HSE06 on r²SCAN geometries run on amorphous 5:1:3 indium-gallium-zinc oxide, Zn atom (bonded to 4 O; 3.65 Å from the defect) at an O vacancy (charge +2; the missing O was bonded to 1 In, 1 Ga and 1 Zn; nearest metals Ga at 1.8 Å, Zn at 2.1 Å, In at 2.4 Å, Zn at 3.3 Å and In at 3.4 Å) (remark: such values missed their lab check; a learned potential made the glass) finished: C_Q (e²qQ/h) of ⁶⁷Zn = -32.0 MHz
r2SCAN run on a-GaZnO (Ga:Zn = 1:1), Zn atom (bonded to 4 O; 3.07 Å from the defect) at an O vacancy (charge 0; the missing O was bonded to 2 Ga and 1 Zn; nearest metals Ga at 1.4 Å, Zn at 1.8 Å, Ga at 2.0 Å, Zn at 3.1 Å and Zn at 3.2 Å) (remark: such values missed their lab check; a learned potential made the glass) finished: C_Q (e²qQ/h) of ⁶⁷Zn = 21.1 MHz, EFG asymmetry parameter η = 0.68
HSE06 on r²SCAN geometries run on amorphous Ga-Zn oxide (Ga:Zn = 1:2), Zn atom (bonded to 3 O; to 4 O without the defect; 2.47 Å from the defect) at an O vacancy holding one H (charge +1; as H on metal; the missing O was bonded to 1 Ga and 3 Zn; nearest metals Zn at 1.7 Å, Zn at 2.3 Å, Zn at 2.5 Å, Zn at 2.6 Å and Ga at 3.3 Å) (remark: such values missed their lab check; a learned potential made the glass; includes a lasting rearrangement of the glass) finished: C_Q (e²qQ/h) of ⁶⁷Zn = 48.9 MHz
r2SCAN run on amorphous In-Zn oxide (In:Zn = 1:5), Zn atom (bonded to 4 O; 2.85 Å from the defect) at two interstitial H from a split H2 (charge 0; as one H on metal and a hydroxyl; the metals nearest to either H are Zn at 1.6 Å, Zn at 2.4 Å, Zn at 2.5 Å, In at 2.6 Å and In at 2.7 Å) (remark: such values missed their lab check; a learned potential made the glass; includes a lasting rearrangement of the glass) finished: C_Q (e²qQ/h) of ⁶⁷Zn = 9.7 MHz, EFG asymmetry parameter η = 0.84
r2SCAN run on amorphous 1:3:6 indium-gallium-zinc oxide, Zn atom (bonded to 4 O and 1 H; to 4 O without the defect; 2.11 Å from the defect) at interstitial H (charge -1; as H on metal; nearest metals Zn at 1.7 Å, Ga at 1.9 Å, Zn at 2.1 Å, Ga at 2.4 Å and Zn at 2.9 Å) (remark: such values missed their lab check; a learned potential made the glass; usually not the lowest form at this charge) finished: C_Q (e²qQ/h) of ⁶⁷Zn = -15.6 MHz, EFG asymmetry parameter η = 0.80
r2SCAN run on a-GaZnO (Ga:Zn = 1:5), Zn atom (bonded to 4 O; 3.96 Å from the defect) at an O vacancy holding two H (charge 0; as two H on metals; the missing O was bonded to 4 Zn; nearest metals Zn at 1.6 Å, Zn at 2.1 Å, Zn at 2.1 Å, Zn at 2.7 Å and Zn at 3.5 Å) (remark: such values missed their lab check; a learned potential made the glass; includes a lasting rearrangement of the glass) finished: C_Q (e²qQ/h) of ⁶⁷Zn = 23.8 MHz, EFG asymmetry parameter η = 0.79
LAK on r²SCAN geometries run on amorphous 2:3:1 indium-gallium-zinc oxide, Zn atom (bonded to 3 O; to 4 O without the defect; 3.19 Å from the defect) at interstitial H (charge -1; as a hydroxyl; nearest metals Ga at 2.3 Å, In at 2.8 Å, In at 2.8 Å, In at 2.9 Å and Ga at 2.9 Å) (remark: such values missed their lab check; a learned potential made the glass; metals trap two of the electrons, and in HSE06 such forms are almost never as stable as charge +1; includes a lasting rearrangement of the glass) finished: C_Q (e²qQ/h) of ⁶⁷Zn = 8.3 MHz
HSE06 on r²SCAN geometries run on a-InZnO (In:Zn = 1:2), Zn atom (bonded to 4 O; 3.37 Å from the defect) at an O vacancy holding one H (charge -1; as H on metal; the missing O was bonded to 3 In and 1 Zn; nearest metals In at 2.2 Å, In at 2.2 Å, Zn at 2.3 Å, In at 2.3 Å and In at 3.1 Å) (remark: such values missed their lab check; a learned potential made the glass; it may ionize in a larger cell; metals trap two of the electrons, and in HSE06 such forms are almost never as stable as charge +1) finished: C_Q (e²qQ/h) of ⁶⁷Zn = 25.9 MHz
r2SCAN run on a-InZnO (In:Zn = 1:3), Zn atom (bonded to 4 O; 2.72 Å from the defect) at interstitial H (charge -1; as a hydroxyl; nearest metals In at 2.5 Å, Zn at 2.5 Å, Zn at 2.6 Å, Zn at 2.6 Å and Zn at 2.7 Å) (remark: such values missed their lab check; a learned potential made the glass; it may ionize in a larger cell; metals trap two of the electrons, and in HSE06 such forms are almost never as stable as charge +1; includes a lasting rearrangement of the glass) finished: C_Q (e²qQ/h) of ⁶⁷Zn = 20.0 MHz, EFG asymmetry parameter η = 0.63
r2SCAN run on a-InZnO (In:Zn = 2:1), Zn atom (bonded to 4 O; 2.65 Å from the defect) at interstitial H (charge -1; as a hydroxyl; nearest metals Zn at 2.3 Å, Zn at 2.4 Å, Zn at 2.7 Å, In at 2.7 Å and In at 3.0 Å) (remark: such values missed their lab check; a learned potential made the glass; it may ionize in a larger cell; metals trap two of the electrons, and in HSE06 such forms are almost never as stable as charge +1) finished: C_Q (e²qQ/h) of ⁶⁷Zn = 31.2 MHz, EFG asymmetry parameter η = 0.17
LAK on r²SCAN geometries run on amorphous 5:1:6 indium-gallium-zinc oxide, Zn atom (bonded to 5 O at 2.03 to 2.08 Å) (the higher in coupling of 2 such), defect-free, quenched sample 5 (remark: such values missed their lab check; a learned potential made the glass) finished: C_Q (e²qQ/h) of ⁶⁷Zn = 24.5 MHz
HSE06 on r²SCAN geometries run on amorphous Ga-Zn oxide (Ga:Zn = 2:1), Zn atom (bonded to 4 O; 3.86 Å from the defect) at interstitial H (charge -1; as H on metal; nearest metals Zn at 1.7 Å, Zn at 1.7 Å, Ga at 2.5 Å, Ga at 3.1 Å and Ga at 3.3 Å) (remark: such values missed their lab check; a learned potential made the glass; usually not the lowest form at this charge; includes a lasting rearrangement of the glass; the sign means little, as η is near 1) finished: C_Q (e²qQ/h) of ⁶⁷Zn = -10.7 MHz
r2SCAN run on amorphous 2:1:3 indium-gallium-zinc oxide, Zn atom (bonded to 4 O; 3.23 Å from the defect) at interstitial H (charge -1; as a hydroxyl; nearest metals Ga at 2.3 Å, In at 2.7 Å, Zn at 2.7 Å, In at 2.9 Å and In at 3.0 Å) (remark: such values missed their lab check; a learned potential made the glass; the structure isn't a minimum in HSE06; it may ionize in a larger cell; metals trap two of the electrons, and in HSE06 such forms are almost never as stable as charge +1; the sign means little, as η is near 1) finished: C_Q (e²qQ/h) of ⁶⁷Zn = 12.3 MHz, EFG asymmetry parameter η = 0.92
LAK on r²SCAN geometries run on a-InZnO (In:Zn = 1:1), Zn atom (bonded to 4 O; 3.44 Å from the defect) at an O vacancy (charge +2; the missing O was bonded to 4 In; nearest metals In at 2.3 Å, In at 2.5 Å, In at 2.7 Å, In at 2.8 Å and Zn at 3.1 Å) (remark: such values missed their lab check; a learned potential made the glass; includes a lasting rearrangement of the glass) finished: C_Q (e²qQ/h) of ⁶⁷Zn = 16.9 MHz
HSE06 on r²SCAN geometries run on amorphous 1:4:1 indium-gallium-zinc oxide, Zn atom (bonded to 5 O; to 4 O without the defect; 2.57 Å from the defect) at an O vacancy holding one H (charge -1; as H on metal; the missing O was bonded to 2 Ga; nearest metals Ga at 1.9 Å, Ga at 2.3 Å, Zn at 2.6 Å, Ga at 2.9 Å and Zn at 3.0 Å) (remark: such values missed their lab check; a learned potential made the glass; metals trap two of the electrons, and in HSE06 such forms are almost never as stable as charge +1) finished: C_Q (e²qQ/h) of ⁶⁷Zn = 23.7 MHz
LAK on r²SCAN geometries run on a-InZnO (In:Zn = 5:1), Zn atom (bonded to 5 O; 2.56 Å from the defect) at interstitial H (charge -1; as a hydroxyl; nearest metals Zn at 2.3 Å, Zn at 2.6 Å, In at 2.7 Å, In at 2.7 Å and In at 3.0 Å) (remark: such values missed their lab check; a learned potential made the glass; it may ionize in a larger cell; metals trap two of the electrons, and in HSE06 such forms are almost never as stable as charge +1; includes a lasting rearrangement of the glass) finished: C_Q (e²qQ/h) of ⁶⁷Zn = 25.1 MHz
r2SCAN run on a-InGaZnO4 obtained at a quenching rate of 3 K ps⁻¹, Zn atom (bonded to 4 O; 2.40 Å from the defect) at interstitial H (charge +1; as a hydroxyl; nearest metals Zn at 2.3 Å, Zn at 2.4 Å, Zn at 2.5 Å, Ga at 2.6 Å and In at 2.9 Å) (remark: such values missed their lab check; a learned potential made the glass; includes a lasting rearrangement of the glass) finished: C_Q (e²qQ/h) of ⁶⁷Zn = 16.8 MHz, EFG asymmetry parameter η = 0.67
HSE06 on r²SCAN geometries run on amorphous 1:2:1 indium-gallium-zinc oxide, Zn atom (bonded to 3 O and 1 H; to 4 O without the defect; 1.67 Å from the defect) at an O vacancy holding one H (charge -1; as H on metal; the missing O was bonded to 1 In, 1 Ga and 1 Zn; nearest metals Zn at 1.7 Å, Ga at 1.9 Å, In at 2.6 Å, Ga at 3.0 Å and Ga at 3.4 Å) (remark: such values missed their lab check; a learned potential made the glass; it may ionize in a larger cell; metals trap two of the electrons, and in HSE06 such forms are almost never as stable as charge +1) finished: C_Q (e²qQ/h) of ⁶⁷Zn = -11.5 MHz
LAK on r²SCAN geometries run on amorphous In-Ga-Zn oxide (In:Ga:Zn = 1:3:2), Zn atom (with a share of the trapped electrons; neighbours O at 1.99, 2.00 and 2.11 Å; nearest metal Ga at 2.37 Å; 1.74 Å from the defect) at an O vacancy holding one H (charge -1; as H on metal; the missing O was bonded to 2 Ga and 1 Zn; nearest metals Ga at 1.6 Å, Zn at 1.7 Å, Ga at 1.9 Å, Ga at 2.9 Å and Zn at 3.4 Å) (remark: such values missed their lab check; a learned potential made the glass; it may ionize in a larger cell; metals trap two of the electrons, and in HSE06 such forms are almost never as stable as charge +1) finished: C_Q (e²qQ/h) of ⁶⁷Zn = 13.9 MHz, EFG asymmetry parameter η = 0.66